Computed values

optPBE-vdW gives RhPd14Ag [#38] a DOS within ~0.4 eV of E_F of 1.699 states/eV per atom and a maximum local spin moment of 0.000 Bohr magnetons.
r2SCAN-L gives Ge2SiC [Pm] a DOS within ~0.4 eV of E_F of 0.068 states/eV per atom.
LDA gives the Al_{Zn} defect in AgZnGa [#107] (1 in 9) a DOS within ~0.4 eV of E_F of 0.246 states/eV per atom.
HISS predicts that Ti3TaMo8 [#71] has a DOS within ~0.4 eV of E_F of 0.571 states/eV per atom.
PBEsol gives RhAl2Cu2 [#83] a DOS within ~0.4 eV of E_F of 0.372 states/eV per atom.
r2SCAN gives the neutral Cu_{Pd} defect in Pd4NiCu3 [#123] (32-atom cell) a DOS within ~0.4 eV of E_F of 0.540 states/eV per atom, a spin polarization P close to the Fermi level of -34.66 %, a total magnetization of the cell of 5.954 Bohr magnetons and a maximum local spin moment of 1.181 Bohr magnetons.
GFN1-xTB (tight binding) gives the neutral V_{Ge} defect (site 1 of 12) in ordered Sn0.125Ge0.75Si0.125 [#8] (32-atom cell) a DOS within ~0.4 eV of E_F of 0.284 states/eV per atom.
r2SCAN+SOC predicts that Co2Al5 [#194] (remark: doubtful: the average over energy may be far from the value at the Fermi level itself, and can even change the other way) has a DOS within ~0.4 eV of E_F of 0.256 states/eV per atom.
OFR2 gives A15 Mo3Si [#223] a DOS within ~0.4 eV of E_F of 0.481 states/eV per atom.
AM05 predicts that CaCu2Si [#194] (remark: doubtful) has a DOS within ~0.4 eV of E_F of 0.343 states/eV per atom.
v2-sregTM predicts that the P_{N} defect (site 3 of 6) in ordered Zr0.5Ti0.5N [#99] (1 in 24) has a DOS within ~0.4 eV of E_F of 0.411 states/eV per atom.
PBEsol gives the neutral V_{Sr} defect in BaSrPt [#156] (27-atom cell) a DOS within ~0.4 eV of E_F of 0.511 states/eV per atom.